Calculated properties

| Compound | Symmetry | Functional | Result |
|---|---|---|---|
| chalcopyrite CuGaSe2 | I-42d | r2SCAN with spin-orbit coupling | r²SCAN spin-splitting energy ΔE at the CBM 0.000 meV; Rashba coupling strength αR at the bottom of the conduction band in r2SCAN 0.10 eV Å; r²SCAN single-axis weight of the spin polarisation at the bottom of the conduction band 50 %; overall uniaxial spin fraction at the conduction band minimum in r²SCAN 50 %; valence-band-edge valley splitting calculated with r²SCAN 0.000 meV |
| Lu2H2OI2 | P3m1 | r2SCAN with spin-orbit coupling | r²SCAN spin-splitting energy ΔE at the CBM 0.000 meV; spin splitting at the top of the valence band with the r2SCAN meta-GGA 44 meV; Rashba coupling strength αR at the bottom of the conduction band in r2SCAN 0.01 eV Å; valence-band-edge valley splitting calculated with r²SCAN 0.000 meV |